First-principles data

O vacancy near the amorphous HfO2/amorphous In3GaZn2O8 interface (3.4 Å into the amorphous HfO2 from interface 2, at a site bonded to 4 Hf) was studied in HISS (remark: one site in one model; shallow levels aren't counted; a lower structure may be missing), where its only stable charge state within the gap of amorphous In3GaZn2O8 equals 2 e.

an O vacancy near the interface of amorphous Al2O3 on amorphous In3GaZn2O8 (1.2 Å into the amorphous Al2O3 from interface 1, at a site bonded to 3 Al) was studied in HSE (remark: one site in one model; shallow levels aren't counted; a lower structure may be missing), where its only stable charge state within the gap of amorphous In3GaZn2O8 equals 2 e.